Q: What does r2SCAN+rVV10//rev-vdW-DF2 give for the conversion of surface-bound SiH$_4$ to surface-bound SiH$_3$ and one H adatom on Rh(111) with acac preadsorbed at an areal density of 1.9 nm⁻² (1.57 nm² cell, acac: acetylacetonate) (remark: the same calculation in rev-vdW-DF2 missed its lab check on clean surfaces' barriers; an adsorbed state may be short-lived; the saddle is mainly another motion than the bond's breaking; the slab's lower magnetic state isn't used; the top lies below the separated reactants or products)?
A: The activation energy of the reverse reaction from the separately adsorbed products is 2.32 eV.

Q: What does RPBE//rev-vdW-DF2 give for the surface reaction MoBr$_4$_ads → MoBr$_3$_ads + Br_ads on Mo(110) with 8.0 × 10¹⁴ cm⁻² of preadsorbed N (cell cross-section 1.12 nm^2) (remark: an adsorbed state may be short-lived; the saddle has no imaginary mode on a rigid slab; the layer rearranges into a higher form than its reference, and a lower one may exist)?
A: The activation energy of the reverse reaction from the separately adsorbed products is 0.79 eV.

Task: estimate the RPBE//rev-vdW-DF2 result for NH$_3$(ads) → NH$_2$(ads) + H(ads) on Ru(10-15) at a C$_2$H$_5$ precoverage of 5.9 nm⁻² (cell cross-section 1.35 nm^2) (remark: the layer rearranges into a lower form than its reference; the layer has a lower arrangement that the search missed; the layer rearranges into a higher form than its reference, and a lower one may exist; the search may have missed a lower arrangement of the layer).
Answer: activation energy of the reverse reaction from the separately adsorbed products 1.47 eV

Task: estimate the optB88-vdW//rev-vdW-DF2 result for the reaction AlH(CH3)2* → AlH(CH3)* + CH3* on Al-terminated θ-CuAl2(001) precovered with 2.2 acac per nm² (1.83 nm² cell, acac: acetylacetonate) (remark: the same calculation in rev-vdW-DF2 missed its lab check on clean surfaces' barriers; the surface itself rearranges; the layer rearranges into a higher form than its reference, and a lower one may exist; the layer has a lower arrangement that the search missed; counts from the reactant's rearranged layer).
Answer: activation energy of the reverse reaction from the separately adsorbed products 0.54 eV

Task: estimate the optB88-vdW//rev-vdW-DF2 result for the reaction SiH4* → SiH3* + H* on Si-terminated tetragonal MoSi2(112) precovered with 4.0 N(CH3)2 per nm² (cell cross-section 1.24 nm^2) (remark: the same calculation in rev-vdW-DF2 missed its lab check on clean surfaces' barriers; an adsorbed state may be short-lived; the saddle has no imaginary mode on a rigid slab).
Answer: activation energy of the reverse reaction from the separately adsorbed products 1.44 eV

Q: What does r2SCAN+rVV10//rev-vdW-DF2 give for the conversion of surface-bound Si$_2$H$_6$ to surface-bound SiH$_3$SiH$_2$ and one H adatom on Ir(111) with acac preadsorbed at an areal density of 3.1 nm⁻² (1.61 nm² cell, acac: acetylacetonate) (remark: the same calculation in rev-vdW-DF2 missed its lab check on clean surfaces' barriers; the layer rearranges into a lower form than its reference; the layer rearranges into a higher form than its reference, and a lower one may exist; the layer has a lower arrangement that the search missed; the barrier may be too high, as the path starts above the reactants' lowest state; the search may have missed a lower arrangement of the layer; the saddle is mainly another motion than the bond's breaking)?
A: The activation energy of the reverse reaction from the separately adsorbed products is 2.36 eV.

Task: estimate the RPBE//rev-vdW-DF2 result for the reaction Ti(cyclo[CCHCHCHCH])* → Ti* + cyclo[CCHCHCHCH]* on Si-terminated C54-TiSi2(111) precovered with 2.2 Ti(Cp) per nm² (cell cross-section 1.82 nm^2) (remark: the program warned about an electronic state; only an estimate, as no saddle converged).
Answer: activation energy of the reverse reaction from the separately adsorbed products 0.42 eV